Ru(0001) slab with an ordered (2×2) overlayer of O adatoms in threefold hcp positions (¼ monolayer), surface Ru atom (bonded to 9 Ru, and to F of the adsorbate; 1.2 Å below the adsorbate-free surface's top heavy atom) beside intact adsorbed CF2, adsorption density 0.99 nm⁻² by PBEsol ΔSCF on r²SCAN+rVV10 geometries (remark: its lab check passed, but had no case like this; at best metastable, as a reacted form is lower) => core-level Ru 3d5/2 binding energy (from the Fermi level, calibrated to one measured line) 279.61 eV, core-level Ru 3d5/2 binding-energy shift (relative to the substrate's own line) -0.38 eV